With r2SCAN, we obtain for a Cs2PdI6(100) slab in I4/mmm, #139 (9.2 Å thin film) an E_vac − E_CBM of 5.1 eV. Calculations on a chalcopyrite copper gallium selenide(110) slab (8.0 Å thin film) with LDA yield an E_vac − E_CBM of 4.4 eV. Experimentally, CuGaSe2 (I-42d) has an electron affinity of 4 eV. Calculations on an In2GaAlN4(11-20) slab in P3m1, #156 (8.4 Å thin film) with r²SCAN+D3(BJ) yield an E_vac − E_CBM of 4.4 eV. Calculations on a sheet of Ge2Sb2Se5 in P-3m1 (2 layers) with rSCAN yield an E_vac − E_CBM of 4.6 eV.